Calculated properties

We ran r²SCAN on the LiZrSe2(10-10) surface (P-3m1) (d_slab = 9.6 Å) and found that its surface energy γ is 0.60 J/m^2.
When the Na2CuF4(010) surface (P2_1/c) (d_slab = 13.8 Å) is calculated with GGA-PBEsol, the surface energy γ is 0.46 J/m^2.